{"compound": "CH2NCCH on Ru(10-11)", "method": "rev-vdW-DF2", "shortest bond from adsorbate C to surface Ru [Å]": 2.01, "shortest bond from adsorbate N to surface Ru [Å]": 2.11, "longest C-H bond length within the adsorbate [Å]": 1.10, "C-C bond length within the adsorbate [Å]": 1.42, "C-N bond length within the adsorbate [Å]": 1.40}